First-principles data

According to DFT (r2SCAN), B replacing C at the 90° Lomer dislocation in cubic carbon (Fd-3m) (Burgers vector 1/2⟨110⟩, line along ⟨110⟩, glide plane (001), core structure: 5/7 ring, one defect per 10.1 Å of line) (remark: the crystal between the cell's cores is strongly sheared) has a nearest-neighbor distance of B at the dislocation core, charge state -1 of 1.62 Å, a Loewdin partial charge of the boron atom at the dislocation core, for overall defect charge -1 of 0.00 e, a distance of the lowest-energy site from the dislocation core centre, charge state -1 of 1.5 Å and an excess Voronoi volume of its most stable site in the clean dislocation core, for charge state -1 of 29.4 %.
At the DFT (r2SCAN) level, interstitial B at the 90° Shockley partial in Si (Fd-3m) (Burgers vector 1/6⟨112⟩, line along ⟨110⟩, glide plane (111), core structure: glide set, with the single-period reconstruction, one defect per 15.4 Å of line) shows a nearest-neighbor distance of B at the dislocation core, charge state 0 of 1.93 Å, a Loewdin partial charge of the boron atom at the dislocation core, for overall defect charge 0 of -0.50 e, a Hirshfeld moment on the B atom at the dislocation core (q = 0) of 0.01 μB, a distance of the lowest-energy site from the dislocation core centre, charge state 0 of 0.7 Å and an excess Voronoi volume of its most stable site in the clean dislocation core, for charge state 0 of -0.4 %.
At the DFT-PBEsol level, interstitial B at the basal ⟨a⟩ edge dislocation in Ru (P63/mmc) (Burgers vector 1/3⟨11-20⟩, line along ⟨1-100⟩, glide plane (0001), one defect per 9.3 Å of line) shows a nearest-neighbor distance of B in the bulk of 2.01 Å and a Löwdin charge of B in the bulk of -0.70 e.
At the DFT (r2SCAN) level, B_Si at the Si core of the basal-plane 90° Shockley partial dislocation in hexagonal silicon carbide (P63mc) (4H polytype, Burgers vector 1/3⟨1-100⟩, line along ⟨11-20⟩, glide plane (0001), core structure: glide set, with the double-period reconstruction, one defect per 12.3 Å of line) shows a nearest-neighbour distance of B in the bulk, charge state -1 of 1.76 Å and a Löwdin charge of B in the bulk, charge state -1 of 0.10 e.
At the DFT (r2SCAN) level, B_Ge at the perfect screw dislocation in cubic germanium (Fd-3m) (Burgers vector 1/2⟨110⟩, line along ⟨110⟩, core structure: glide set, reconstructed with a double period, one defect per 16.1 Å of line) shows a nearest-neighbour distance of B in the bulk, charge state -1 of 2.15 Å and a Löwdin charge of B in the bulk, charge state -1 of -0.58 e.